Q: What does r2SCAN meta-GGA give for a neutral S vacancy defect (next to 2 Ge and 1 Sn) in SnGeSSe (Pm) (32-atom supercell, elemental reference states) (remark: doubtful: it includes the strain energy of another functional's geometry)?
A: The E_form is 2.30 eV.

Q: What does r2SCAN meta-GGA give for neutral O in an interstitial position in TaN (P-3m1) (36-atom supercell, N-rich conditions)?
A: The E_form is 1.14 eV.

Task: estimate the PBE+D3(BJ) result for a neutral C interstitial in 3C-SiC (F-43m) (54-atom cell, Si-rich) (remark: doubtful: it includes the strain energy of another functional's geometry).
Answer: E_form 7.29 eV

Q: What does DFT (PBEsol) give for a neutral Se vacancy defect in a sheet of ZrSSe (36-atom supercell, elemental reference states)?
A: The E_form is 2.40 eV.

Q: What does DFT (PBE) give for a neutral Si vacancy defect in chalcopyrite ZnSiAs2 (biaxial ε∥ = -1%, (001) plane in the ordered lattice's basis, cell size 32 atoms, μi at pure-element values) (remark: doubtful: it includes the strain energy of another functional's geometry)?
A: The E_form is 2.56 eV.

Q: What does DFT (PBEsol) give for a neutral Si vacancy (site 1 of 4) in SnSi4C5 (P3m1) (30-atom cell, from the pure elements)?
A: The E_form is 7.68 eV.

Task: estimate the DFT (PBE) result for a neutral Be vacancy (8-fold site) in Be5Zr (P6/mmm) (54-atom cell, Zr-rich).
Answer: E_form 2.24 eV

Task: estimate the r2SCAN+D3(BJ)-ATM result for neutral B in an interstitial position in Cu2H (C2/m) (36-atom supercell, H-rich conditions) (remark: doubtful: it includes the strain energy of another functional's geometry).
Answer: E_form 1.99 eV

Task: estimate the PBE+D3(BJ) result for a neutral Ga vacancy in InGaS2 (P-6m2) (32-atom cell, from the pure elements).
Answer: E_form 3.20 eV

Task: estimate the optB88-vdW result for a neutral In vacancy (site 2 of 3) in In3AlO6 (R3) (40-atom cell, from the pure elements) (remark: doubtful: it includes the strain energy of another functional's geometry).
Answer: E_form 8.01 eV

Q: What does SevenNet-l3i5 (machine-learned potential) give for neutral antisite C on the Si sublattice (site 4 of 5) in SnSi5C6 (P3m1) (36-atom supercell, elemental reference states)?
A: The E_form is 3.81 eV.

Q: What does DFT (PBEsol) give for neutral Cu in an interstitial position in GeSi2 (Imm2) (30-atom supercell, Ge-rich conditions) (remark: doubtful: it includes the strain energy of another functional's geometry)?
A: The E_form is 1.27 eV.

Task: estimate the MACE-MPA-0 (machine-learned potential) result for a neutral Pd-on-Ge antisite in Ca2Pd3Ge (R-3m) (24-atom cell, from the pure elements).
Answer: E_form 0.30 eV

Q: What does r2SCAN meta-GGA give for a neutral Si vacancy defect in stishovite (SiO2) (24-atom supercell, O-rich conditions) (remark: doubtful: it includes the strain energy of another functional's geometry)?
A: The E_form is 6.51 eV.

Q: What does r2SCAN meta-GGA give for a neutral Al vacancy defect (site 2 of 2) in Ga2AlSb3 (Pm) (24-atom supercell, elemental reference states) (remark: doubtful)?
A: The E_form is 2.50 eV.

Task: estimate the SevenNet-0 (machine-learned potential) result for a neutral Ga vacancy defect (site 2 of 2) in Lu3GaO6 (R-3) (40-atom supercell, elemental reference states).
Answer: E_form 8.88 eV

Task: estimate the DFT (PBEsol) result for a neutral O vacancy defect in La2O3 (P6/mmm) (in-plane strain: +2% biaxial, plane: (0001), cell size: 30 atoms, μ_La at the La-rich limit).
Answer: E_form 0.40 eV

Task: estimate the PET-MAD-S 1.6 (machine-learned potential) result for a neutral Ge vacancy defect in a sheet of GeSSe (48-atom supercell, elemental reference states).
Answer: E_form 2.39 eV

Q: What does DFT (PBE) give for a neutral K vacancy defect in KCl (32-atom supercell, Cl-rich conditions) (remark: doubtful)?
A: The E_form is 1.21 eV.

Q: What does DFT (PBE) give for a neutral O vacancy (site 1 of 2) in GaAl3O6 (R3) (40-atom cell, from the pure elements)?
A: The E_form is 5.29 eV.

Q: What does r2SCAN+D3(BJ) give for a neutral Mo vacancy (6-fold site) in Mo3B2 (P4/mbm) (30-atom cell, B-rich)?
A: The E_form is 2.22 eV.

Q: What does DFT (PBEsol) give for a neutral Mg vacancy (site 2 of 2) in Mg2CdZnS4 (R3m) (32-atom cell, from the pure elements)?
A: The E_form is 5.74 eV.

Q: What does SevenNet-l3i5 (machine-learned potential) give for a neutral Mg vacancy defect (site 1 of 3) in MgSnO2 (Pm) (24-atom supercell, elemental reference states) (remark: doubtful: it includes the strain energy of another functional's geometry)?
A: The E_form is 3.98 eV.

Q: What does DFT (PBEsol) give for neutral O in an interstitial position in In2CS (R3m) (28-atom supercell, elemental reference states)?
A: The E_form is -0.50 eV.

Q: What does MACE-MPA-0+D3(BJ) (machine-learned potential) give for a neutral Hf vacancy defect in SmSI-type HfNCl (biaxial ε∥ = +1.6%, (0001) plane in the ordered lattice's basis, cell size 24 atoms, μi at pure-element values)?
A: The E_form is 10.76 eV.

Q: What does DFT (PBE) give for a neutral Te vacancy in HfTe2 (P-3m1) (27-atom cell, Hf-rich) (remark: doubtful: it includes the strain energy of another functional's geometry)?
A: The E_form is 1.36 eV.

Task: estimate the DFT (PBEsol) result for neutral antisite Ga on the Nb sublattice in GaNbC2 (P63mc) (32-atom supercell, elemental reference states) (remark: doubtful).
Answer: E_form 3.15 eV

Q: What does DFT (PBE) give for neutral C in an interstitial position in Cu (27-atom supercell, elemental reference states) (remark: doubtful: it includes the strain energy of another functional's geometry)?
A: The E_form is 3.29 eV.

Task: estimate the r2SCAN+D3(BJ) result for a neutral Se-on-Pd antisite (next to 6 Te) in Pd2Te2SeS (P3m1) (36-atom cell, from the pure elements) (remark: doubtful: it includes the strain energy of another functional's geometry).
Answer: E_form 1.54 eV

Task: estimate the r2SCAN+rVV10 result for a neutral Pd-on-S antisite (site 3 of 3) in Ta2PdS6 (C2/m) (27-atom cell, from the pure elements) (remark: doubtful: it includes the strain energy of another functional's geometry).
Answer: E_form 1.85 eV

Task: estimate the DFT (PBEsol) result for a neutral Si vacancy defect in Si2GeSn (P-4m2) (32-atom supercell, elemental reference states).
Answer: E_form 1.80 eV

Q: What does DFT-LDA give for a neutral Se vacancy defect (site 4 of 5) in Hf2Sn2S3Se5 (Pm) (24-atom supercell, elemental reference states) (remark: doubtful: it includes the strain energy of another functional's geometry)?
A: The E_form is 1.65 eV.